Crystal & Symmetry & Case & Method & Remark & Result \\
\hline
isolated neutral Kr–Sr atom pair & - & lowest-energy electronic solution found, vs. two non-interacting atoms & scalar-relativistic LDA & not checked against measurements & pair interaction energy at an interatomic distance of 2.2 Å 2.972 eV; pair interaction energy at an interatomic distance of 2.4 Å 1.453 eV; pair interaction energy at an interatomic distance of 2.6 Å 0.719 eV; pair interaction energy at an interatomic distance of 2.8 Å 0.364 eV; pair interaction energy at an interatomic distance of 3 Å 0.183 eV; pair interaction energy at an interatomic distance of 3.25 Å 0.067 eV \\
hydroxylated α-Al2O3(0001), with 15.3 bridging OH per nm² & - & band of the bend of OH bonded to two Al (the 4th highest in wavenumber of 4 such; one mode per cell) at the reacting site before the step O-H* + SiMe3Cl → O-SiMe3* + HCl, 1.4 nm² cell & HSE06-D3(BJ) & not checked against measurements; less sure, as it couples to atoms that were held & IR intensity per cell with the field normal to the surface 4.3 km/mol \\
rhombohedral perovskite LaAlO$_{3}$ & - & lanthanum–oxygen divacancy, energetically preferred configuration in each charge state & HSE06 hybrid DFT & rough, as the host's stress is far from linear; the supercell may bias an open shell's anisotropy; depends on the cell's size; not checked against measurements & Fermi level above E$_{V}$ at which the stable charge state changes between +1 and 0, for a hydrostatic volume change of -1.5% 0.488 eV; ε(+1/0) − E$_{VBM}$ at +2% biaxial (001) strain 0.495 eV \\
elementary step SiH$_{3}$N(C(CH$_{3}$)(NCH$_{3}$))(CH$_{3}$)* → SiH$_{3}$* + Me-amd* on the (0001) surface of ruthenium & - & Me-amd: N,N'-dimethylacetamidinate & optB88-vdW//rev-vdW-DF2 & the same calculation in rev-vdW-DF2 missed its lab check; it probably has a faster way to split; only an estimate, as no saddle converged; a reactant or product has no intact minimum & energy of the activated complex relative to the reactant in the gas phase -2.72 eV \\
Cu(110) with one top-layer Cu atom replaced by Si & - & - & RPBE on rescaled rev-vdW-DF2 geometries & the same calculation in rev-vdW-DF2 missed its lab check on pure metals & E$_{sub}$ (Si replacing Cu, solid Si and Cu as references) -0.42 eV; segregation energy relative to the equivalent site 3.7 Å below the surface (negative if this site is favored) -0.24 eV \\
NiSi & No. 62 & missing Ni atom & RPBE + dilute-defect thermodynamics with r2SCAN vibrations & the same calculation in r2SCAN missed its lab check on diffusion in compounds & log10 c$_{eq}$ (per lattice site) at 400 °C, stoichiometric composition -8.3; log₁₀ of the thermal-equilibrium defect concentration per lattice site at 400 °C for an 0.2 at.% Ni excess -12.9; log₁₀ of the thermal-equilibrium defect concentration per lattice site at 400 °C for an 0.2 at.% Si excess -3.0 \\
amorphous ternary oxide containing indium and zinc in a mole ratio of 1 to 1 & - & Zn atom (bonded to 5 O; 3.74 Å from the defect) at an O vacancy (charge 0; the missing O was bonded to 3 In and 1 Zn; nearest metals Zn at 1.8 Å, In at 2.0 Å, In at 2.5 Å, In at 2.7 Å and Zn at 2.8 Å) & HSE06 on r2SCAN geometries & such values missed their lab check; a learned potential made the glass & nuclear quadrupole coupling constant C_Q of ⁶⁷Zn 17.9 MHz \\
pristine TiN(100) & - & reaction Ru(tmm)(CO)3 → Ru(tmm)(CO)2* + CO* (Ru(tmm)(CO)3 = tricarbonyl(trimethylenemethane)ruthenium) at a full inhibitor layer of pivalic acid (bound by tBuCOOH → C5H9O2* + ½ H2; 3.9 per nm²), supercell area 1.78 nm², p$_{gas}$ = 10 Pa & transition-state theory on rev-vdW-DF2//r2SCAN+rVV10 & not checked against measurements; from a constrained structure, not a true saddle; its electronic state is in doubt; the final products' energy is unknown; the reference layer relaxed to a lower form; with estimated vibrations & log10 of the net rate per site in s⁻¹ at 150 °C, ignoring competing reactions -72.3; log10 of the net rate per site in s⁻¹ at 250 °C, ignoring competing reactions -59.0; log10 of the net rate per site in s⁻¹ at 350 °C, ignoring competing reactions -49.9 \\
gaseous MoPhF5 & - & name: pentafluoro(phenyl)molybdenum & ωB97X-D3(BJ) & - & widest F–Mo–F angle 158 ° \\
an intermediate of the gas-phase ligand exchange RhCp(CO)2 + AlCl3 → RhCl(CO)2 + AlCpCl2 & - & singlet, with both the old and the new bonds & ωB97X-D3(BJ) & - & ΔS(298 K, 1 bar) relative to separated reactants -177.2 J/(mol K); net charge of the first reactant fragment from Hirshfeld population analysis 0.24 e \\
InGaZnO$_{4}$ (amorphous, initially bare) after 2-for-1 substitution of Br for O at 3.4 O sites per square nanometer & - & periodic surface cell, 1.16 nm² in area & HSE06//r2SCAN+rVV10 & a rebuilt layer, which a real surface needn't reach; one patch of a glass that a learned potential made & surface-modification-induced change in vacuum level relative to the electrostatic potential at the slab center 0.20 eV \\
(100) crystal face of the δ form of ZnCl$_{2}$ & - & reaction Zn(HCOO)2* → Zn vacancy + Zn(HCOO)2(g) at a top Zn atom (originally bonded to 4 Cl), periodic surface cell, 1.82 nm² in area & RPBE//r2SCAN+rVV10 & not checked against measurements & energy change on desorption of the etch product 1.28 eV \\
solid BF3 & - & molecular crystal, space group P-1, 8 formula units per primitive cell & r2SCAN-D4//rev-vdW-DF2 & the same calculation in rev-vdW-DF2 missed its lab check on differences between like compounds; melting and decomposition are ignored & log10 vapour pressure (Pa) at -200 °C -9.8; log10 vapour pressure (Pa) at -150 °C -0.5; log10 vapour pressure (Pa) at -100 °C 3.3; log10 vapour pressure (Pa) at 25 °C 7.1; sublimation point at 1 Torr 154 K \\
β-Si3N4(0001) with 6.0 F and 6.0 NH per nm² & - & Hf atom (in C4H12HfO4; bonded to 4 O, and to F of the surface) of reacted Hf(OMe)4 (turned into C4H12FHfO4 (with F from the slab, on Si)), areal coverage of 0.67 per square nanometer & HSE06 ΔSCF on r2SCAN+rVV10 geometries & its lab check passed, but had no case like this; its calibration, in a metal, may not carry over; other products may be lower; less sure for a transition metal in a compound & Hf 4f7/2 core-level binding energy (CLBE, from the surface's pre-adsorption vacuum level, aligned to one measured peak) 21.45 eV \\
W & Im-3m & step along [1-10] on the (110) surface, unreconstructed, one layer high, from the vicinal (5 5 -2) surface with terraces 7.9 Å wide & DFT (PBEsol) & the same calculation in r2SCAN+rVV10 missed its lab check & formation energy per step-edge period 1044 meV; step formation energy β per unit length 233.9 meV/Å \\
pristine InP(110) surface & - & reaction MoO2Cl2 → MoO2Cl* + Cl* (dissociative adsorption), slab model with a 1.47 nm² lateral cell & rev-vdW-DF2//r2SCAN+rVV10 & not checked against measurements & energy of adsorption before reaction, with negative values for bound states -1.34 eV; energy of reaction, from isolated reactants to product -1.72 eV \\